Computed values

According to r²SCAN, interstitial hydrogen at the coincidence interface joining Si-terminated CoSi2(111) and N-terminated WC-type TaN(0001) (1 solute per 0.86 nm², 7:12 surface unit cell match, twist angle 10.9°, TaN strain -2.2% and -2.2%) (remark: not checked against measurements; an idealized interface, with no sites tried inside the TaN; a lower structure may exist; the clean interface may be only metastable) has a ΔE_seg for the preferred segregation site, vs an interstitial site in bulk CoSi2 (<0 = bound) of -0.91 eV. At the RPBE level, interstitial O in the Σ5 (310)[001] symmetric tilt GB of CaF2-structured CoSi2 (1 solute atom per 0.89 nm²) (remark: not checked against measurements) shows a ΔE_seg for the preferred segregation site, vs an interstitial site in bulk CoSi2 (<0 = bound) of -1.46 eV.